First-principles data

Task: estimate the HSE result for LaCu4In2 (space group I4/mmm).
Answer: calculated band gap 0.00 eV

Task: estimate the WC result for Au2Pt4CdMg5 (space group I4/mmm, no. 139) (under 15 GPa pressure).
Answer: calculated band gap 0.00 eV

Q: What does r2SCANh give for ZnLi2SiTe4 (space group I-42m, no. 121)?
A: The calculated band gap is 1.89 eV.

Task: estimate the BLYP result for RhRbS2 (space group R-3m, no. 166) (keeping the KRhS2 lattice).
Answer: calculated band gap 1.09 eV

Task: estimate the HISS result for Cd4SSe2Te (space group R3m, no. 160) (+1% (10-10) biaxial strain).
Answer: calculated band gap 1.06 eV

Q: What does evGW@r2SCAN give for WY2N4 (space group Fddd, no. 70)?
A: The calculated band gap is 2.26 eV.

Task: estimate the HSE result for rock-salt ZrC (-1.5% (110) biaxial strain).
Answer: calculated band gap 0.00 eV

Task: estimate the HSE result for ZrPtCoZn (space group I-4m2).
Answer: calculated band gap 0.00 eV